{"formula": "CeGe2PdPt", "sg": "P4/nmm", "xc": "r²SCAN", "theoretical band gap [eV]": 0.00}
{"formula": "Li6OsN4", "sg": "P42/nmc", "xc": "GGA-PBEsol", "formation energy [eV/atom]": -0.46}
{"formula": "B2CoFe", "sg": "Pmn2_1", "xc": "r²SCAN", "bulk modulus [GPa]": 263}
{"formula": "CsCuGd2Te4 (20-1)", "sg": "C2/m", "xc": "r²SCAN", "surface energy [J/m2]": 0.37}
{"formula": "AlSb3Sr3", "sg": "Cmce", "xc": "diffusion Monte Carlo on cohesion (with LDA's fixed nodes)", "cohesive energy by diffusion Monte Carlo [eV per atom]": 3.37}
{"formula": "Li3S8Sc5", "sg": "R-3m", "xc": "r²SCAN", "formation energy [eV/atom]": -2.06}
{"formula": "Ti3Tl", "sg": "I4/mmm", "xc": "r²SCAN", "volume [Å³/atom]": 18.4}
{"formula": "CuGd2O14S2Te2", "sg": "P-1", "xc": "r2SCAN+U, quasi-harmonic to first order", "mean linear thermal expansion at 300 K by r2SCAN+U [10⁻⁶/K]": 13.6, "mean linear thermal expansion from 300 to 1000 K by r2SCAN+U [10⁻⁶/K]": 14.8, "mean Grüneisen parameter at 300 K by r2SCAN+U": 0.99, "thermal pressure coefficient at 300 K by r2SCAN+U [MPa/K]": 2.13}
{"formula": "AlCaLaO4", "sg": "I4mm", "xc": "HSE", "formation energy [eV/atom]": -3.29}
{"formula": "SiSnTe3", "sg": "P-31m", "xc": "r2SCAN+rVV10", "magnetic moment [μB/atom]": 0.00}
{"formula": "sinhalite (AlBMgO4)", "xc": "r2SCAN+rVV10", "magnetic moment [μB/atom]": 0.00}
{"formula": "AgSnTb", "sg": "P6_3mc", "xc": "r²SCAN", "density [g/cm³]": 8.97, "energy above competing phases [meV/atom]": -85, "states at Fermi level [per eV per atom]": 0.12}